r2SCAN+rVV10 gives a surface Al atom (bonded to 3 O, and to F of the adsorbate; 0.7 Å above the adsorbate-free surface's top heavy atom; one of 2 alike) beside reacted MoF6 (split into F4Mo (on Al and O) and 2 × F (on Al)) on clean (0001)-oriented α-Al2O3 surface (coverage 0.73 per nm²) (remark: other products may be lower) a shortest bond length Al-O of 1.70 Å, a longest bond length Al-O of 2.03 Å and a bond length Al-F (to the adsorbate) of 1.64 Å.